{"formula": "t-HfO₂ (101) slab in vacuum (P42/nmc, 5 cation layers)", "case": "indexed on a 3.6 × 3.6 × 5.2 Å cell, with 4 × (O replaced by 2 F) on each face per 45 Å² cell", "xc": "r2SCAN+rVV10", "remark": "not checked against measurements; it may have no barrier to the lower form; only metastable", "tensile surface stress along the 7.13 Å in-plane lattice vector (compression negative) [N/m]": -1.34, "in-plane surface stress normal to the 7.13 Å lattice vector (positive = tensile) [N/m]": -0.57, "unsigned shear surface stress along the cell's 7.13 Å side [N/m]": 0.03}